{"compound": "Re3FeCo4", "space_group": "I4/mmm", "method": "DFT-r2SCAN", "remark": "doubtful", "volume per atom [Å^3/atom]": 12.0}
{"compound": "UZn2P2O10", "space_group": "C2/m, #12", "method": "DFT-PBEsol", "shear modulus (VRH average) [GPa]": 36.87, "Hill Young's modulus EH [GPa]": 96.76, "Poisson's ratio (Voigt–Reuss–Hill average)": 0.312, "longitudinal sound velocity vl (polycrystalline) [km s⁻¹]": 5.135, "polycrystalline shear wave velocity [km s⁻¹]": 2.683}
{"compound": "CaFeRhP2", "space_group": "I-4m2", "method": "MACE-MPA-0 (machine-learned potential)", "bulk elastic modulus [GPa]": 71}
{"compound": "MnAgGa2", "space_group": "P4/mmm, #123", "method": "PBEsol+DMFT", "largest lasting magnetic moment of any d shell in the paramagnetic regime [Bohr magnetons]": 2.411, "largest equal-time local magnetic moment of any d shell [Bohr magnetons]": 2.879}
{"compound": "NaRuO3", "space_group": "P21/m", "method": "TPSS", "remark": "doubtful: it includes the strain energy of another functional's geometry", "heat of formation [eV atom⁻¹]": -1.17}
{"compound": "Ir3PtAl4", "space_group": "R-3m, #166", "method": "PET-OMat-S (machine-learned potential)", "lowest ω_opt(Γ) (< 0 if imaginary) [cm⁻¹]": 81.87}
{"compound": "CdZn2BiSb", "space_group": "P-3m1, #164", "system": "(0001) in-plane biaxial strain of -1.5%", "method": "DFT (LDA)", "N(E) within ~0.2 eV of EF [states/eV per atom]": 0.360}
{"compound": "CO2", "space_group": "P42/mnm, #136", "system": "at p = 1.5 GPa", "method": "PET-MAD-S 1.6+D3(BJ) (machine-learned potential)", "lowest ω_opt(Γ) (< 0 if imaginary) [cm⁻¹]": 120.5}
{"compound": "AlB2-type ZrB2", "space_group": "P6/mmm", "system": "+2% uniaxial strain along [0001], other dimensions held", "method": "DFT-r2SCAN", "N(E) within ~0.2 eV of EF [states/eV per atom]": 0.101, "E_strain [meV atom⁻¹]": 5.459, "stress along the uniaxial loading direction (positive for tension) [GPa]": 8.402}
{"compound": "SnC2N2O2", "space_group": "P-1, #2", "method": "LAK", "directionally averaged hole effective mass (harmonic mean) [m0]": 1.134}
{"compound": "Ca2PdIrIn", "space_group": "Pnma, #62", "method": "PET-OMat-S (machine-learned potential)", "heat of formation [eV atom⁻¹]": -0.58}
{"compound": "Li2PbSnO4", "space_group": "P-6m2, #187", "method": "DFT-r2SCAN", "N(E) within ~0.2 eV of EF [states/eV per atom]": 0.138}